{"compound": "pre-reactive complex for gas-phase ligand exchange between Hf(CH3)I3 and Al(CH3)3 to form Hf(CH3)2I2 and Al(CH3)2I", "system": "spin singlet", "method": "ωB97X-D3(BJ)", "Mayer bond order for the additional inter-reactant C-Al bond": 0.71, "total Hirshfeld charge of the reactant 1 fragment [e]": -0.11}